Simulation summary

A surface Rh atom (bonded to 9 Rh, and to O of the adsorbate; 0.1 Å above the adsorbate-free surface's top heavy atom; one of 2 alike) beside the adsorbed product of the step OMe* → H2C=O* + H* (earlier: OMe is adsorbed alone) on bare Rh(111) (coverage 1.01 per nm²) was studied in RPBE ΔSCF on r2SCAN+rVV10 geometries (remark: the product may have lower forms), where its Rh 3d5/2 binding energy (referenced to the Fermi level, calibrated to one measured line) equals 307.01 eV and its XPS chemical shift of Rh 3d5/2 from the substrate component equals -0.21 eV.